Computed values

formula; space group; case; functional; remark; surface energy γ [J m⁻²]
(11-20) Ag2LaCa2Ge2 surface; R-3m, #166; film thickness 9.1 Å; DFT-HSE06; doubtful: it includes the strain energy of another functional's geometry; 0.88
(110) SnHfS3Se surface; Imm2, #44; film thickness 15.6 Å; DFT-r2SCAN; -; 0.40
AgIn2SbTe2; Cmc21; (110) surface, 13.7 Å film; TM; doubtful: it includes the strain energy of another functional's geometry; 0.25
Si2C (disilicon carbide); I-4m2, #119; (100) slab, film thickness 9.7 Å; DFT-r2SCAN; -; 1.48